Relaxed structures from a DFT study of these cases:
- an S vacancy with added F near the interface of h-BN on monolayer MoS2
- an S vacancy near the interface of h-BN on monolayer MoS2

They can include metastable forms and reference structures, such as a clean host or a free molecule. Learned potentials proposed many of the starting structures, and made any amorphous part.

A periodic cell (B126Mo26N126S51, charge -1, net moment 1 μB), relaxed in r2SCAN+rVV10:
329
Lattice="11.4384 0 0 0 19.8119 0 0 0 16.3476" pbc="T T T"
S 10.239 1.017 1.426
S 7.141 1.8 1.449
S 1.905 0.264 1.456
S 4.082 2.564 1.496
S 0.977 3.316 1.489
S 9.38 4.066 1.493
S 6.271 4.855 1.512
S 3.183 5.606 1.532
S 0.115 6.362 1.546
S 8.48 7.123 1.547
S 0.557 14.748 1.547
S 8.919 15.508 1.537
S 5.844 16.271 1.535
S 2.764 17.032 1.529
S 11.124 17.793 1.484
S 8.04 18.555 1.477
S 4.968 19.319 1.506
S 5.387 7.893 1.552
S 2.311 8.652 1.56
S 10.675 9.411 1.565
S 7.594 10.17 1.565
S 4.511 10.935 1.566
S 1.434 11.7 1.567
S 9.795 12.458 1.562
S 6.716 13.217 1.56
S 3.637 13.983 1.559
Mo 8.486 0.576 2.962
Mo 5.409 1.292 3.046
Mo 2.309 2.039 3.034
Mo 10.662 2.723 3.012
Mo 7.606 3.553 3.036
Mo 0.142 19.626 2.968
Mo 4.515 4.328 3.067
Mo 1.423 5.071 3.083
Mo 9.8 5.827 3.088
Mo 6.714 6.611 3.092
Mo 3.629 7.37 3.104
Mo 0.554 8.131 3.114
Mo 8.914 8.892 3.115
Mo 5.831 9.661 3.117
Mo 2.753 10.427 3.12
Mo 11.113 11.19 3.12
Mo 8.035 11.951 3.117
Mo 4.955 12.716 3.117
Mo 1.873 13.487 3.114
Mo 10.236 14.25 3.103
Mo 7.162 15.011 3.099
Mo 4.084 15.776 3.097
Mo 0.997 16.55 3.076
Mo 9.367 17.32 3.057
Mo 6.293 18.07 3.064
Mo 3.2 18.828 3.059
S 1.825 0.304 4.596
S 7.22 1.786 4.589
S 4.073 2.542 4.602
S 0.946 3.226 4.601
S 9.369 3.965 4.601
S 6.286 4.809 4.616
S 3.188 5.567 4.64
S 8.926 15.554 4.637
S 5.856 16.307 4.643
S 2.754 17.067 4.633
S 11.11 17.911 4.586
S 8.095 18.654 4.581
S 4.965 19.343 4.613
S 0.113 6.329 4.652
S 8.476 7.09 4.654
S 5.392 7.869 4.659
S 2.315 8.637 4.668
S 10.674 9.403 4.671
S 7.595 10.166 4.67
S 4.515 10.935 4.673
S 1.434 11.707 4.673
S 9.795 12.474 4.668
S 6.721 13.236 4.665
S 3.638 14.004 4.664
S 0.55 14.786 4.654
B 4.861 0.216 7.934
N 8.674 0.218 7.882
B 2.411 0.688 7.917
N 6.223 0.689 7.915
N 3.772 1.16 7.919
B 11.399 1.161 7.887
N 1.322 1.633 7.907
B 8.947 1.633 7.899
B 6.497 2.104 7.92
N 10.309 2.105 7.898
B 4.045 2.576 7.914
N 7.859 2.577 7.938
B 1.593 3.048 7.927
N 5.407 3.048 7.928
N 2.955 3.52 7.926
B 3.227 4.935 7.948
B 10.581 16.727 7.931
B 8.129 17.199 7.935
N 9.491 17.669 7.901
N 7.039 18.142 7.942
B 0.777 18.613 7.921
N 2.138 19.084 7.945
B 9.764 19.085 7.879
B 7.312 19.557 7.907
N 11.126 19.557 7.88
B 10.581 3.52 7.959
N 0.504 3.992 7.97
B 8.131 3.991 7.984
B 5.68 4.462 7.957
N 9.492 4.463 8.015
N 7.042 4.934 8.003
B 0.775 5.406 8.001
N 4.59 5.406 7.956
N 2.137 5.878 7.981
B 7.314 6.348 8.026
B 4.862 6.821 7.969
B 2.41 7.292 7.979
N 6.224 7.292 8.002
N 3.772 7.764 7.96
B 11.397 7.763 8.036
N 1.32 8.236 8.002
B 8.946 8.234 8.046
B 6.496 8.707 7.996
N 10.308 8.707 8.045
B 4.045 9.18 7.963
N 7.857 9.178 8.02
B 1.593 9.651 7.985
N 5.407 9.651 7.972
N 2.955 10.124 7.971
B 10.58 10.122 8.006
N 0.503 10.594 7.993
B 8.129 10.594 7.996
B 5.678 11.067 7.989
N 9.491 11.066 7.991
B 3.228 11.539 7.998
N 7.04 11.539 7.992
B 0.777 12.01 7.994
N 4.589 12.011 8.012
N 2.139 12.482 8.017
B 9.764 12.482 7.976
B 7.312 12.954 7.997
N 11.126 12.953 7.984
B 4.861 13.427 8.042
N 8.674 13.425 7.977
B 2.411 13.898 8.042
N 6.223 13.898 8.034
B 11.399 14.369 7.986
N 1.322 14.84 8.027
B 8.946 14.841 7.965
B 6.495 15.313 8.02
N 10.309 15.311 7.958
N 7.856 15.784 7.977
B 1.594 16.256 8.009
N 5.406 16.256 8.047
N 2.955 16.727 8.044
N 0.505 17.198 7.953
B 5.678 17.671 7.992
B 3.227 18.142 7.992
N 4.589 18.613 7.985
B 9.764 5.877 8.05
N 11.125 6.349 8.053
N 8.675 6.82 8.067
N 3.772 14.37 8.073
B 4.044 15.785 8.061
N 4.861 0.217 11.214
B 8.674 0.217 11.205
N 2.41 0.689 11.209
B 6.222 0.689 11.211
B 3.771 1.16 11.213
N 11.397 1.16 11.201
B 1.32 1.632 11.207
N 8.946 1.632 11.203
N 6.495 2.104 11.212
B 10.308 2.104 11.205
N 4.044 2.576 11.217
B 7.857 2.576 11.211
N 1.593 3.047 11.216
B 5.405 3.047 11.22
B 2.954 3.519 11.224
N 10.58 3.519 11.215
B 0.503 3.99 11.223
N 8.129 3.991 11.223
N 5.678 4.462 11.233
B 9.491 4.462 11.227
N 3.227 4.934 11.239
B 7.04 4.934 11.237
N 0.776 5.406 11.241
B 4.588 5.405 11.245
B 2.137 5.877 11.249
N 9.763 5.878 11.245
B 7.857 15.784 11.248
N 1.592 16.255 11.242
B 5.406 16.256 11.246
B 2.954 16.727 11.239
N 10.58 16.727 11.232
B 0.503 17.199 11.229
N 8.129 17.199 11.23
N 5.678 17.671 11.23
B 9.491 17.67 11.223
N 3.227 18.142 11.225
B 7.04 18.142 11.223
N 0.775 18.614 11.214
B 4.588 18.614 11.222
B 2.137 19.085 11.215
N 9.763 19.085 11.207
N 7.312 19.557 11.21
B 11.125 19.557 11.206
N 7.312 6.349 11.254
B 11.125 6.349 11.251
N 4.861 6.821 11.261
B 8.674 6.821 11.257
N 2.41 7.293 11.265
B 6.223 7.292 11.265
B 3.771 7.764 11.27
N 11.397 7.765 11.268
B 1.32 8.236 11.272
N 8.946 8.236 11.272
N 6.495 8.708 11.278
B 10.308 8.708 11.275
N 4.044 9.18 11.281
B 7.857 9.179 11.279
N 1.593 9.651 11.282
B 5.406 9.651 11.282
B 2.954 10.123 11.284
N 10.58 10.123 11.283
B 0.503 10.595 11.283
N 8.129 10.595 11.284
N 5.678 11.066 11.285
B 9.491 11.067 11.283
N 3.227 11.538 11.285
B 7.04 11.538 11.283
N 0.776 12.01 11.281
B 4.589 12.01 11.283
B 2.138 12.482 11.279
N 9.763 12.482 11.279
N 7.312 12.953 11.277
B 11.125 12.954 11.275
N 4.861 13.425 11.275
B 8.674 13.425 11.272
N 2.41 13.897 11.27
B 6.223 13.897 11.27
B 3.772 14.369 11.266
N 11.397 14.368 11.262
B 1.32 14.84 11.258
N 8.946 14.84 11.257
N 6.495 15.312 11.256
B 10.308 15.312 11.251
N 4.044 15.784 11.251
B 10.577 3.519 14.447
N 9.488 4.462 14.421
B 9.76 5.876 14.441
B 4.041 15.783 14.449
N 2.952 16.725 14.435
B 4.857 0.215 14.492
N 8.671 0.217 14.512
B 2.406 0.687 14.497
N 6.219 0.687 14.499
N 3.768 1.159 14.505
B 11.394 1.16 14.494
N 1.317 1.631 14.496
B 8.944 1.632 14.485
B 6.493 2.103 14.499
N 10.305 2.104 14.466
B 4.041 2.574 14.521
N 7.854 2.575 14.469
B 1.589 3.047 14.497
N 5.403 3.046 14.511
N 2.951 3.518 14.52
N 0.5 3.991 14.459
B 8.127 3.99 14.452
B 5.676 4.461 14.511
B 3.223 4.933 14.533
N 7.037 4.933 14.47
B 0.772 5.405 14.479
N 4.586 5.404 14.539
N 2.133 5.877 14.522
B 7.31 6.347 14.488
N 11.121 6.349 14.457
N 8.671 6.82 14.458
N 6.22 7.29 14.539
B 11.393 7.762 14.509
B 8.943 8.233 14.508
N 10.304 8.706 14.518
N 7.854 9.177 14.548
B 4.858 13.425 14.518
B 2.408 13.896 14.507
N 6.219 13.897 14.518
N 3.769 14.367 14.472
B 11.395 14.368 14.543
N 1.319 14.839 14.495
B 6.491 15.312 14.497
N 10.305 15.311 14.545
N 7.853 15.783 14.522
B 1.591 16.254 14.473
N 5.402 16.254 14.451
B 10.578 16.726 14.527
N 0.501 17.197 14.49
B 8.125 17.198 14.52
B 5.674 17.669 14.466
N 9.488 17.669 14.53
B 3.224 18.14 14.454
N 7.035 18.141 14.493
B 0.773 18.612 14.492
N 4.585 18.612 14.457
N 2.135 19.083 14.471
B 9.76 19.085 14.522
B 7.309 19.556 14.505
N 11.122 19.556 14.508
B 4.858 6.819 14.56
B 2.405 7.29 14.559
N 3.768 7.762 14.589
N 1.316 8.234 14.553
B 6.492 8.705 14.565
B 4.041 9.178 14.603
B 1.589 9.649 14.585
N 5.403 9.649 14.599
N 2.951 10.122 14.603
B 10.576 10.12 14.565
N 0.5 10.593 14.581
B 8.126 10.593 14.576
B 5.675 11.066 14.586
N 9.487 11.065 14.581
B 3.224 11.538 14.577
N 7.036 11.537 14.581
B 0.773 12.009 14.575
N 4.586 12.01 14.562
N 2.135 12.481 14.552
B 9.76 12.481 14.585
B 7.308 12.954 14.564
N 11.122 12.953 14.573
N 8.67 13.425 14.574
B 8.943 14.84 14.554

A periodic cell (B126Mo26N126S51, charge -1, net moment 1 μB), relaxed in r2SCAN+rVV10:
329
Lattice="11.4384 0 0 0 19.8119 0 0 0 16.3476" pbc="T T T"
S 9.648 1.132 1.429
S 1.313 0.375 1.457
S 6.55 1.914 1.453
S 3.49 2.675 1.498
S 0.381 3.429 1.492
S 8.787 4.182 1.496
S 5.683 4.967 1.515
S 2.591 5.718 1.535
S 10.958 6.476 1.549
S 8.329 15.62 1.54
S 5.248 16.385 1.538
S 2.171 17.144 1.531
S 10.536 17.905 1.486
S 7.448 18.67 1.48
S 4.373 19.432 1.509
S 7.888 7.235 1.55
S 4.799 8.005 1.555
S 1.719 8.767 1.564
S 10.08 9.524 1.568
S 7.002 10.281 1.568
S 3.921 11.05 1.569
S 0.843 11.814 1.571
S 9.203 12.568 1.566
S 6.123 13.33 1.563
S 3.044 14.098 1.562
S 11.407 14.86 1.55
Mo 7.896 0.69 2.965
Mo 4.817 1.404 3.049
Mo 1.717 2.151 3.036
Mo 10.067 2.838 3.016
Mo 7.015 3.667 3.039
Mo 10.99 19.738 2.97
Mo 3.924 4.439 3.07
Mo 0.83 5.184 3.085
Mo 9.206 5.941 3.092
Mo 6.124 6.723 3.095
Mo 3.038 7.482 3.107
Mo 11.398 8.245 3.117
Mo 8.321 9.004 3.119
Mo 5.241 9.774 3.12
Mo 2.162 10.541 3.124
Mo 10.521 11.302 3.124
Mo 7.443 12.063 3.121
Mo 4.363 12.831 3.12
Mo 1.283 13.601 3.117
Mo 9.646 14.361 3.107
Mo 6.569 15.125 3.102
Mo 3.491 15.89 3.1
Mo 0.407 16.662 3.08
Mo 8.777 17.433 3.059
Mo 5.699 18.183 3.067
Mo 2.607 18.94 3.062
S 1.233 0.415 4.598
S 6.63 1.9 4.592
S 3.481 2.652 4.604
S 0.352 3.339 4.602
S 8.775 4.08 4.606
S 5.697 4.92 4.619
S 2.597 5.679 4.643
S 8.336 15.667 4.64
S 5.26 16.421 4.646
S 2.162 17.18 4.636
S 10.521 18.024 4.589
S 7.504 18.769 4.582
S 4.371 19.455 4.616
S 10.956 6.443 4.656
S 7.884 7.203 4.658
S 4.804 7.981 4.662
S 1.723 8.751 4.671
S 10.079 9.515 4.675
S 7.003 10.278 4.674
S 3.924 11.05 4.676
S 0.843 11.82 4.676
S 9.204 12.584 4.672
S 6.127 13.349 4.669
S 3.045 14.119 4.667
S 11.401 14.897 4.658
B 5.042 0.181 7.93
N 8.854 0.181 7.893
B 2.591 0.654 7.909
N 6.404 0.653 7.919
B 0.14 1.126 7.894
N 3.953 1.126 7.921
N 1.502 1.598 7.917
B 9.127 1.597 7.886
B 6.676 2.069 7.903
N 10.489 2.07 7.894
B 4.224 2.541 7.933
N 8.038 2.541 7.9
N 5.586 3.013 7.922
B 10.762 3.484 7.949
B 8.311 3.956 7.927
B 5.858 4.428 7.941
N 7.221 4.899 7.939
N 0.684 17.163 7.932
B 3.409 18.106 7.947
B 0.957 18.578 7.905
N 2.319 19.05 7.907
B 9.944 19.05 7.91
B 7.493 19.521 7.929
N 11.306 19.522 7.894
B 1.774 3.013 7.961
N 3.135 3.485 7.976
N 0.685 3.956 7.998
N 9.673 4.427 7.966
B 3.407 4.899 8.007
B 0.957 5.37 8.044
N 4.768 5.372 7.985
B 9.945 5.841 8.007
B 7.493 6.314 7.96
B 5.04 6.786 7.988
N 8.855 6.785 7.992
N 6.403 7.258 7.964
N 3.951 7.729 8.021
B 9.127 8.2 7.994
B 6.676 8.672 7.964
N 10.489 8.671 8.027
B 4.224 9.144 7.998
N 8.038 9.144 7.969
B 1.773 9.614 8.025
N 5.586 9.616 7.972
N 3.134 10.087 8.007
B 10.761 10.087 8.006
N 0.684 10.558 8.008
B 8.31 10.56 7.982
B 5.859 11.032 7.988
N 9.672 11.031 7.993
B 3.408 11.503 7.994
N 7.221 11.504 7.997
B 0.956 11.974 7.987
N 4.77 11.975 8.005
N 2.319 12.446 7.987
B 9.943 12.447 8.001
B 7.493 12.92 8.032
N 11.305 12.918 7.988
B 5.043 13.391 8.031
N 8.854 13.391 8.034
B 2.592 13.862 7.989
B 0.139 14.334 7.981
N 3.954 14.333 8.024
N 1.502 14.805 7.973
B 9.126 14.807 8.034
N 10.488 15.277 8.001
B 4.226 15.749 8.02
B 1.774 16.22 7.955
N 3.137 16.691 7.976
B 10.76 16.692 7.963
B 8.309 17.164 8.007
B 5.859 17.635 8.007
N 9.67 17.635 7.963
N 7.22 18.107 7.994
N 4.77 18.578 7.968
N 2.318 5.842 8.06
N 11.306 6.313 8.06
B 2.59 7.256 8.053
B 0.139 7.728 8.054
N 1.501 8.2 8.065
N 6.404 13.863 8.063
B 6.676 15.278 8.065
N 8.037 15.749 8.061
N 5.587 16.22 8.055
N 5.043 0.183 11.215
B 8.856 0.183 11.207
N 2.592 0.654 11.213
B 6.405 0.654 11.211
N 0.141 1.126 11.206
B 3.954 1.126 11.214
B 1.503 1.598 11.212
N 9.128 1.598 11.203
N 6.677 2.07 11.211
B 10.49 2.07 11.208
N 4.226 2.541 11.218
B 8.039 2.541 11.211
N 1.775 3.013 11.219
B 5.588 3.013 11.22
B 3.137 3.484 11.225
N 10.762 3.485 11.217
B 0.686 3.956 11.226
N 8.311 3.956 11.223
N 5.86 4.428 11.232
B 9.673 4.428 11.229
N 3.409 4.9 11.239
B 7.222 4.899 11.236
N 0.958 5.371 11.243
B 4.771 5.371 11.245
B 2.32 5.843 11.25
N 9.945 5.843 11.247
N 1.775 16.221 11.249
B 5.588 16.221 11.249
B 3.137 16.693 11.245
N 10.762 16.693 11.24
B 0.685 17.164 11.236
N 8.311 17.164 11.233
N 5.86 17.636 11.232
B 9.673 17.636 11.227
N 3.409 18.108 11.229
B 7.222 18.108 11.225
N 0.958 18.579 11.221
B 4.771 18.579 11.225
B 2.32 19.051 11.22
N 9.945 19.051 11.212
N 7.494 19.523 11.21
B 11.307 19.523 11.211
N 7.494 6.315 11.254
B 11.307 6.315 11.253
N 5.043 6.787 11.261
B 8.856 6.786 11.259
N 2.592 7.258 11.266
B 6.405 7.258 11.265
N 0.141 7.73 11.27
B 3.954 7.73 11.27
B 1.503 8.202 11.274
N 9.128 8.202 11.275
N 6.677 8.674 11.279
B 10.49 8.673 11.278
N 4.226 9.145 11.282
B 8.039 9.145 11.281
N 1.775 9.617 11.284
B 5.588 9.617 11.284
B 3.137 10.089 11.286
N 10.762 10.089 11.286
B 0.686 10.56 11.287
N 8.311 10.56 11.288
N 5.86 11.032 11.288
B 9.673 11.032 11.287
N 3.409 11.504 11.288
B 7.222 11.504 11.287
N 0.958 11.976 11.286
B 4.771 11.976 11.286
B 2.32 12.447 11.284
N 9.946 12.447 11.284
N 7.494 12.919 11.281
B 11.307 12.919 11.28
N 5.043 13.391 11.279
B 8.856 13.391 11.277
N 2.592 13.862 11.275
B 6.405 13.863 11.274
N 0.141 14.334 11.269
B 3.954 14.334 11.271
B 1.503 14.806 11.265
N 9.129 14.806 11.263
N 6.677 15.277 11.259
B 10.49 15.278 11.257
N 4.226 15.749 11.256
B 8.039 15.749 11.252
N 0.687 3.956 14.437
B 0.959 5.37 14.441
N 2.32 5.843 14.443
N 8.04 15.748 14.448
N 5.589 16.219 14.449
B 8.311 17.163 14.45
N 7.222 18.105 14.433
B 5.044 0.181 14.497
N 8.856 0.181 14.48
B 2.593 0.654 14.518
N 6.405 0.652 14.489
B 0.142 1.126 14.503
N 3.955 1.125 14.51
N 1.504 1.598 14.496
B 9.13 1.596 14.497
B 6.678 2.068 14.51
N 10.492 2.069 14.482
B 4.226 2.541 14.501
N 8.04 2.54 14.507
B 1.776 3.013 14.467
N 5.588 3.012 14.511
N 3.137 3.485 14.468
B 10.764 3.484 14.466
B 8.313 3.955 14.512
B 5.861 4.427 14.521
N 9.675 4.427 14.477
B 3.409 4.899 14.47
N 7.223 4.898 14.531
N 4.771 5.371 14.502
B 9.947 5.841 14.489
N 11.308 6.314 14.456
B 5.043 6.785 14.537
N 8.858 6.784 14.536
B 2.592 7.256 14.487
B 0.142 7.728 14.496
N 3.953 7.729 14.527
N 1.503 8.2 14.497
N 10.491 8.671 14.541
B 7.495 12.919 14.539
B 5.045 13.39 14.536
N 8.857 13.391 14.531
N 6.406 13.862 14.498
N 3.956 14.333 14.528
B 9.128 14.806 14.501
B 6.678 15.277 14.461
N 10.49 15.277 14.522
B 4.228 15.748 14.499
B 1.776 16.221 14.547
N 3.139 16.691 14.518
B 10.762 16.692 14.517
N 0.686 17.163 14.54
B 5.861 17.634 14.452
N 9.673 17.635 14.476
B 3.411 18.106 14.513
B 0.959 18.579 14.536
N 4.772 18.577 14.48
N 2.321 19.05 14.532
B 9.945 19.05 14.495
B 7.495 19.52 14.47
N 11.307 19.522 14.52
B 7.495 6.313 14.552
N 6.405 7.256 14.574
B 9.13 8.199 14.563
B 6.678 8.671 14.599
B 4.226 9.143 14.571
N 8.04 9.143 14.602
B 1.775 9.614 14.551
N 5.588 9.615 14.602
N 3.137 10.087 14.573
B 10.763 10.086 14.573
N 0.686 10.558 14.574
B 8.312 10.559 14.597
B 5.861 11.031 14.593
N 9.674 11.031 14.589
B 3.41 11.502 14.586
N 7.223 11.504 14.585
B 0.958 11.974 14.59
N 4.772 11.975 14.576
N 2.321 12.446 14.589
B 9.945 12.447 14.573
N 11.307 12.918 14.582
B 2.594 13.862 14.568
B 0.141 14.334 14.564
N 1.504 14.805 14.565

A periodic cell (B126Mo26N126S51), relaxed in r2SCAN+rVV10:
329
Lattice="11.4384 0 0 0 19.8119 0 0 0 16.3476" pbc="T T T"
S 9.915 1.127 1.44
S 1.54 0.349 1.488
S 6.842 1.867 1.483
S 3.759 2.645 1.511
S 0.657 3.416 1.488
S 9.059 4.17 1.489
S 5.957 4.938 1.518
S 2.872 5.699 1.532
S 11.237 6.465 1.54
S 8.162 7.222 1.542
S 5.077 7.987 1.546
S 0.24 14.856 1.547
S 8.598 15.612 1.533
S 5.516 16.379 1.542
S 2.435 17.135 1.539
S 10.812 17.913 1.495
S 7.709 18.68 1.492
S 4.629 19.415 1.525
S 1.999 8.753 1.553
S 10.358 9.514 1.556
S 7.278 10.27 1.556
S 4.198 11.037 1.558
S 1.119 11.804 1.559
S 9.479 12.561 1.554
S 6.397 13.322 1.553
S 3.316 14.089 1.556
Mo 8.21 0.641 3.009
Mo 1.971 2.132 3.045
Mo 10.343 2.846 3.007
Mo 7.298 3.641 3.044
Mo 11.194 19.715 3.012
Mo 5.085 1.377 3.067
Mo 4.196 4.417 3.073
Mo 1.107 5.173 3.082
Mo 9.482 5.931 3.086
Mo 6.401 6.704 3.09
Mo 3.317 7.468 3.099
Mo 0.239 8.235 3.106
Mo 8.598 8.994 3.108
Mo 5.518 9.76 3.109
Mo 2.439 10.529 3.112
Mo 10.797 11.293 3.112
Mo 7.718 12.053 3.109
Mo 4.638 12.819 3.112
Mo 1.555 13.59 3.111
Mo 9.918 14.353 3.099
Mo 6.84 15.115 3.097
Mo 3.758 15.877 3.104
Mo 0.672 16.651 3.09
Mo 9.044 17.426 3.055
Mo 5.963 18.17 3.083
Mo 2.861 18.919 3.081
S 1.476 0.394 4.603
S 6.91 1.872 4.596
S 3.744 2.635 4.613
S 0.622 3.34 4.601
S 9.054 4.08 4.602
S 5.971 4.902 4.618
S 2.874 5.67 4.64
S 11.235 6.439 4.649
S 8.606 15.652 4.635
S 10.767 17.989 4.61
S 7.776 18.728 4.605
S 4.63 19.435 4.636
S 8.159 7.196 4.65
S 5.081 7.968 4.653
S 2.002 8.74 4.661
S 10.357 9.507 4.664
S 7.279 10.267 4.663
S 4.2 11.034 4.666
S 1.118 11.806 4.666
S 9.478 12.573 4.661
S 6.403 13.334 4.66
S 3.317 14.099 4.664
S 0.23 14.877 4.656
S 5.529 16.399 4.651
S 2.427 17.156 4.65
B 4.959 0.188 7.943
N 8.772 0.189 7.894
B 2.509 0.661 7.921
N 6.321 0.66 7.921
B 0.058 1.133 7.898
N 3.87 1.132 7.927
N 1.42 1.605 7.918
B 9.045 1.605 7.9
B 6.594 2.076 7.915
N 10.407 2.077 7.902
B 4.142 2.548 7.929
N 7.956 2.548 7.92
N 5.504 3.02 7.919
B 5.777 4.435 7.939
B 10.678 16.698 7.939
N 0.603 17.17 7.927
N 9.588 17.642 7.93
B 0.875 18.585 7.91
N 2.237 19.057 7.924
B 9.861 19.057 7.899
B 7.41 19.528 7.93
N 11.224 19.529 7.886
B 1.691 3.021 7.957
N 3.053 3.492 7.957
B 10.679 3.492 7.965
N 0.602 3.963 7.995
B 8.229 3.963 7.956
N 9.591 4.434 7.995
B 3.325 4.907 7.977
N 7.139 4.906 7.957
B 0.874 5.378 8.034
N 4.687 5.378 7.954
N 2.235 5.85 8.023
B 9.863 5.849 8.032
B 7.412 6.321 7.978
B 4.959 6.793 7.958
N 8.773 6.792 8.02
B 2.507 7.265 8.011
N 6.322 7.264 7.956
B 0.057 7.735 8.048
N 3.869 7.736 7.972
N 1.418 8.207 8.031
B 9.045 8.207 8.012
B 6.594 8.68 7.96
N 10.406 8.679 8.031
B 4.142 9.152 7.965
N 7.956 9.151 7.978
B 1.691 9.622 7.999
N 5.504 9.624 7.952
N 3.053 10.095 7.978
B 10.678 10.094 8
N 0.602 10.566 7.991
B 8.227 10.567 7.981
B 5.777 11.04 7.982
N 9.589 11.038 7.983
B 3.326 11.511 7.991
N 7.138 11.511 7.99
B 0.875 11.982 7.981
N 4.688 11.983 8.006
N 2.237 12.454 7.994
B 9.861 12.454 7.982
B 7.41 12.927 8.02
N 11.223 12.925 7.972
B 4.96 13.398 8.044
N 8.772 13.398 8.005
B 2.51 13.869 8.012
B 0.058 14.341 7.971
N 1.42 14.812 7.987
B 9.044 14.813 8
N 10.406 15.284 7.967
N 7.954 15.756 8.027
B 1.693 16.227 7.975
N 3.054 16.698 8.011
B 8.227 17.17 7.98
B 5.776 17.642 8.017
B 3.326 18.113 7.976
N 7.137 18.114 7.98
N 4.687 18.585 7.988
N 11.223 6.321 8.063
N 6.321 13.87 8.059
N 3.871 14.341 8.054
B 6.593 15.285 8.058
B 4.143 15.756 8.051
N 5.504 16.228 8.067
N 4.96 0.187 11.225
B 8.773 0.187 11.216
N 2.509 0.658 11.221
B 6.322 0.658 11.221
N 0.058 1.13 11.213
B 3.871 1.13 11.223
B 1.42 1.602 11.218
N 9.045 1.602 11.211
N 6.594 2.074 11.219
B 10.407 2.074 11.214
N 4.143 2.545 11.225
B 7.956 2.545 11.218
N 1.692 3.017 11.222
B 5.505 3.017 11.226
B 3.054 3.489 11.229
N 10.679 3.489 11.22
B 0.603 3.96 11.227
N 8.228 3.96 11.226
N 5.777 4.432 11.236
B 9.59 4.432 11.229
N 3.326 4.904 11.24
B 7.139 4.904 11.238
N 0.875 5.375 11.241
B 4.688 5.375 11.245
B 2.237 5.847 11.247
N 9.862 5.847 11.244
B 11.224 6.319 11.249
B 3.054 16.697 11.249
N 10.679 16.697 11.243
B 0.603 17.168 11.24
N 8.228 17.169 11.239
N 5.777 17.64 11.24
B 9.59 17.64 11.233
N 3.326 18.112 11.237
B 7.139 18.112 11.233
N 0.875 18.584 11.228
B 4.688 18.584 11.233
B 2.237 19.055 11.228
N 9.862 19.055 11.22
N 7.411 19.527 11.221
B 11.224 19.527 11.219
N 7.411 6.319 11.251
N 4.96 6.791 11.258
B 8.773 6.791 11.254
N 2.509 7.263 11.261
B 6.322 7.262 11.261
N 0.058 7.734 11.263
B 3.871 7.734 11.265
B 1.42 8.206 11.267
N 9.045 8.206 11.267
N 6.594 8.678 11.272
B 10.407 8.678 11.27
N 4.143 9.149 11.275
B 7.956 9.149 11.273
N 1.692 9.621 11.276
B 5.505 9.621 11.276
B 3.054 10.093 11.278
N 10.679 10.093 11.277
B 0.603 10.565 11.278
N 8.228 10.564 11.279
N 5.777 11.036 11.28
B 9.59 11.036 11.278
N 3.326 11.508 11.28
B 7.139 11.508 11.279
N 0.875 11.98 11.279
B 4.688 11.98 11.279
B 2.236 12.451 11.277
N 9.862 12.451 11.276
N 7.411 12.923 11.275
B 11.224 12.923 11.274
N 4.96 13.395 11.274
B 8.773 13.395 11.271
N 2.509 13.866 11.271
B 6.322 13.866 11.27
N 0.058 14.338 11.266
B 3.871 14.338 11.268
B 1.419 14.81 11.263
N 9.045 14.81 11.261
N 6.594 15.281 11.26
B 10.407 15.281 11.257
N 4.143 15.753 11.258
B 7.956 15.753 11.254
N 1.692 16.225 11.251
B 5.505 16.225 11.253
N 0.604 3.958 14.44
N 9.591 4.429 14.447
B 0.875 5.373 14.446
N 11.225 6.316 14.441
N 5.505 16.221 14.445
B 4.96 0.182 14.507
N 8.773 0.183 14.514
B 2.509 0.655 14.522
N 6.322 0.654 14.51
B 0.059 1.128 14.511
N 3.871 1.127 14.523
N 1.42 1.6 14.508
B 9.046 1.599 14.5
B 6.595 2.07 14.519
N 10.408 2.071 14.482
B 4.143 2.542 14.524
N 7.957 2.542 14.502
B 1.692 3.015 14.481
N 5.505 3.014 14.533
N 3.054 3.486 14.501
B 10.681 3.486 14.451
B 8.23 3.957 14.488
B 5.778 4.429 14.534
B 3.326 4.901 14.505
N 7.141 4.9 14.518
N 4.688 5.372 14.539
N 2.236 5.845 14.477
B 9.864 5.844 14.456
B 7.413 6.315 14.53
N 8.774 6.787 14.498
B 2.509 7.259 14.517
B 0.058 7.73 14.488
N 1.419 8.202 14.514
B 9.046 8.201 14.53
N 10.408 8.673 14.519
B 7.411 12.921 14.535
B 4.961 13.392 14.51
N 8.773 13.392 14.544
B 2.511 13.863 14.536
N 6.323 13.864 14.49
N 3.872 14.335 14.493
N 1.421 14.806 14.545
B 9.045 14.807 14.526
B 6.594 15.278 14.466
B 4.144 15.749 14.472
N 7.956 15.75 14.482
B 1.694 16.221 14.529
N 3.055 16.692 14.492
B 10.68 16.694 14.544
N 0.604 17.165 14.549
B 8.228 17.165 14.492
B 5.777 17.636 14.462
N 9.589 17.637 14.528
B 3.327 18.107 14.499
N 7.139 18.108 14.473
B 0.876 18.58 14.542
N 4.688 18.579 14.48
N 2.238 19.051 14.528
B 9.862 19.052 14.53
B 7.411 19.523 14.499
N 11.225 19.524 14.543
B 4.96 6.787 14.561
N 6.323 7.258 14.573
N 3.87 7.73 14.565
B 6.595 8.674 14.588
B 4.143 9.146 14.588
N 7.957 9.145 14.576
B 1.692 9.617 14.559
N 5.506 9.618 14.605
N 3.054 10.089 14.584
B 10.68 10.088 14.559
N 0.603 10.56 14.572
B 8.229 10.561 14.579
B 5.778 11.034 14.58
N 9.591 11.033 14.578
B 3.327 11.505 14.572
N 7.14 11.506 14.572
B 0.876 11.976 14.58
N 4.689 11.977 14.557
N 2.238 12.448 14.568
B 9.862 12.449 14.573
N 11.225 12.92 14.582
B 0.059 14.335 14.564
N 10.407 15.279 14.55
